Computed values

Crystal & System & Theory & Remark & Principal ²⁹Si hyperfine value (smallest in size) [MHz] & Principal ²⁹Si hyperfine value (middle in size) [MHz] & Principal ²⁹Si hyperfine value (largest in size) [MHz] \\
\hline
sinoite (Si$_2$N$_2$O) & Ni substitutional on Si, charge 0, spin 2, about C1 symmetry, nucleus: Si with 1 O at 1.61 Å and 3 N at 1.71 to 1.75 Å, 3.09 Å from the atom with the most spin & HSE06 & the isotropic part lacks core polarization & 5.34 & 6.02 & 6.32 \\